Computed values

ZnCrO₄ (No. 82) / r2SCAN+U / density 2.66 g/cm³ / energy above competing phases 62 meV/atom
La₃Zr₂N₆ (No. 139) / r2SCAN / energy of formation -1.54 eV/atom
4H-SiC, doped with 10^18.4 cm⁻³ Al, grown at 1625 °C with anion share 0.9 / our DFT code (r2SCAN) / log10 of the holes per cm³ 17.75 / supersaturation -1.18 eV
Ba₂Y₂Rh₇ (No. 164) / PBE / density 8.02 g/cm³ / cohesive energy 5.16 eV/atom / states at Fermi level 0.88 per eV per atom
diamond NV⁻ colour centre with germanium in the cap position, strain components of +2%, +1% and 0% and an isotope fraction of 0.57% C-13 / r2SCAN broken-symmetry total energies / zero-spin state above the triplet 0.13 eV
Si: the Si(001) surface with 2 C and 1 O added, structure b377ec / our DFT code (PBEsol) / energy from the start -0.88 eV
Mg₂Zr₅N₈ (No. 71) / r2SCAN / energy of formation -1.59 eV/atom
Th2Os2I (P-6m2) / PBE / theoretical band gap 0.00 eV
Ga-doped Si with a doping level of 10^18.7 cm⁻³ and a growth temperature of 900 °C / VASP (PBEsol) / log10 of the holes per cm³ 18.70 / log10 of the solubility per cm³ 19.88 / supersaturation -0.310 eV
AcPtInSn₂ (No. 129) / r2SCAN / density 9.77 g/cm³ / energy above competing phases 27 meV/atom / cohesive energy 4.36 eV/atom / states at Fermi level 0.27 per eV per atom
Pt₂Al(210) surface (No. 225) / PBE / work function 4.84 eV
NaTlCdF₆ (No. 44), ion: F, by: vacancy / the learned potential PET-MAD (on structures that it relaxed and DFT didn't) / migration barrier for F by vacancies, by a learned potential 0.08 eV / migration barrier for F by vacancies in all three directions, by a learned potential 0.43 eV
TaMoC₂ (No. 166) / r2SCAN+rVV10 / density 11.69 g/cm³ / energy above competing phases 158 meV/atom / cohesive energy 7.74 eV/atom / states at Fermi level 0.43 per eV per atom
Ag grown at 290 K and 2 ML/s on Ag(100) under a strain of +2% / VASP (PBE) / terrace barrier 0.470 eV / descent barrier 0.600 eV / log10 of the islands per cm² 12.77 / seed left bare at 1 ML 29.8 % / atoms swapped into the seed 0.0 %
CaScSn (No. 139) / PBE / energy of formation -0.60 eV/atom
LaGeSbO₆ (No. 149), Hᵢ center / the study of a defect (r2SCAN, against HSE06's band edges) / formation energy of interstitial H⁺ at the valence-band top, from H2 gas -2.45 eV
half-Heusler LuPtSb (F-43m) / HSE06 / theoretical least direct gap 0.42 eV
CsCaSb (No. 129) / HSE06 / theoretical least direct gap 2.52 eV
Mg₂TiNi₂ (No. 107) / PBEsol / density 4.64 g/cm³ / states at Fermi level 0.71 per eV per atom
CaTe (No. 194) / r2SCAN+rVV10 / energy of formation -1.88 eV/atom; vs measured: CaTe (B1, Fm-3m): formation enthalpy = -263.6 kJ/mol (298.15 K)
CuOCl (No. 59) / HSE06+D3 / largest atomic moment 0.98 μB / magnetisation 0.00 T / lead of parallel spins over the best other order -64 meV per magnetic atom
LaNi₂P₂ (No. 139) / r2SCAN / density 6.59 g/cm³ / energy above competing phases 14 meV/atom / cohesive energy 5.06 eV/atom / states at Fermi level 0.61 per eV per atom
Zr2RePd (Fm-3m), compare: structure / RPBE / volume in RPBE 18.66 Å³ per atom / formation energy in RPBE -0.447 eV per atom
Tl₂ICl (No. 123) / HSE06 / theoretical least direct gap 2.46 eV
Tl7Sm6SnSe14 (R-3) / r2SCAN+rVV10 / energy of formation -1.42 eV/atom
KLuSnO4 (P21/c) / r2SCAN+rVV10 / energy of formation -2.63 eV/atom
Li₂CaO₂ (No. 164) / r2SCAN / hole self-trapping energy 0.41 eV / depth of the self-trapped hole's level 1.65 eV
AlInAs₂/GaInAs₂ (cation first, ε = −1% in GaInAs₂) / PBEsol / size of the barrier's strain 1.13 %
La₂RhGa(001) surface (No. 38) / RPBE / adsorption energy of whole N2 in RPBE -0.82 eV
CaRu₆SiP₃ (No. 187) / r2SCAN / theoretical band gap 0.00 eV
KCu4S3 (P4/mmm), (102) surface / PBE / surface energy 0.16 J/m2
Ba₃PdO(022̄1) surface (No. 167) / r2SCAN+rVV10 / surface energy 0.54 J/m2